Computed values

an O vacancy near the monoclinic-HfO2(001)/amorphous-SiO2 interface (2.5 Å from interface 1 in m-HfO2) was studied in DFT-HSE06 (remark: one site in one model; a metastable level; this method missed its lab check), where its trap energy above the monoclinic HfO2 valence band, +2/+1 transition equals 3.60 eV and its trap energy above the monoclinic HfO2 valence band, +1/0 transition equals 3.46 eV.